Formula  Space group  Case  Theory  Remark  Result  lab value
Ir3Ga3Ge4  Im-3m  (211) surface  r²SCAN  -  work function φ 4.5 eV  -
tungsten silicide (WSi$_{2}$)  C222, No. 21  -  r²SCAN  -  calculated energy band gap 0.0 eV  WSi2 (hexagonal, P6222): band gap 0.4 eV (film, from temperature dependence of resistivity, resistivity versus temperature)
Bi$_{2}$PtBa$_{4}$  I$\bar{4}$2d, No. 122  (100) surface  r²SCAN+rVV10  perhaps lowered by a distortion  surface energy per unit area 0.5 J m-2  -
Zn$_{5}$(NO$_{3}$)$_{2}$(OH)$_{8}$·2H$_{2}$O  C2/m, No. 12  -  r²SCAN+rVV10  -  average volume per atom 9 Å^3/atom  -
Mo$_{2}$Ni$_{3}$O$_{6}$  C2/m, No. 12  -  r²SCAN+U  -  average volume per atom 11 Å^3/atom  -
NbCrPtO$_{6}$  P312, No. 149  -  r²SCAN  -  largest atom-resolved magnetic moment 2.36 μ_B; μ$_{0M}$ 0.00 T; energy of the lowest non-ferromagnetic order relative to the ferromagnetic state -1 meV per magnetic atom  -
WMgErLiN$_{4}$  Pc, No. 7  -  r²SCAN  -  maximum thickness-mode coupling k_t² for longitudinal bulk acoustic waves 35.7 %; maximum longitudinal piezoelectric strain coefficient 94.8 pC/N; e$_{33}$,max 2.54 C m⁻²; max. clamped-film piezoelectric constant e31,f 3.09 C m⁻²; largest g$_{33}$ over all crystal orientations 247.7 mV m/N; maximum piezoelectric energy-harvesting FOM (e$_{31}$,f)²/(ε_0ε_r) 49.2 GPa  -
Sc$_{2}$Sb  P4/nmm, No. 129  -  r²SCAN  the magnetic order is undecided  largest atom-resolved magnetic moment 0.32 μ_B; μ$_{0M}$ 0.07 T; magnitude of the spin polarization at the Fermi level 11 %; energy of the lowest non-ferromagnetic order relative to the ferromagnetic state 2 meV per magnetic atom  -
MoK$_{3}$O$_{4}$  Pnma, No. 62  -  r²SCAN+U  the magnetic order is undecided  net spin moment 0.1 Bohr magnetons per atom  -
SrCaAlSi2  Pnma  -  GGA-PBEsol  -  formation energy -0.4 eV atom⁻¹  -
Al2TeO6  P-31m  -  r²SCAN  -  volumetric mass density 5.53 g cm⁻³; energy above the convex hull of competing phases 90 meV atom⁻¹; cohesive energy (E$_{coh}$) 5.23 eV atom⁻¹  -
Zn2MnO3  Cmc21  temperature: 300  r²SCAN  without scattering by spins  r2SCAN Boltzmann-transport lattice thermal conductivity κ$_{l}$ along the best-conducting direction at 300 K 21.47 W m⁻¹ K⁻¹; lattice contribution to the thermal conductivity at 300 K (directional average, single isotope per element, r2SCAN + BTE) 19.03 W m⁻¹ K⁻¹; phononic thermal conductivity κ$_{ph}$ parallel to the crystallographic a axis at 300 K from the BTE at the r2SCAN level 16.72 W m⁻¹ K⁻¹; lattice thermal cond. κ$_{latt}$ ∥ b (T = 300 K, r2SCAN, Boltzmann eq.) 16.72 W m⁻¹ K⁻¹; κ$_{L}$,c(300 K) from DFT (r2SCAN) + phonon BTE 21.47 W m⁻¹ K⁻¹  -